{"formula": "Pt(111), with a quarter layer of O in fcc hollows (2×2)", "case": "surface Pt atom (bonded to O and 9 Pt, and to C of the adsorbate; 0.8 Å below the adsorbate-free surface's top heavy atom) beside the adsorbed product of the step RuCp2 → Ru(C5H5)* + C5H5*, coverage 0.94 per nm²", "xc": "PBEsol ΔSCF on r²SCAN+rVV10 geometries", "remark": "its lab check passed, but had no case like this; the program warned about the relaxation's electronic state; the product may have lower forms", "Pt 4f7/2 binding energy (referenced to the Fermi level, calibrated to one measured line) [eV]": 71.48, "platinum 4f7/2 core-electron binding energy shift (ΔCEBE) from the same level in the substrate [eV]": 0.42}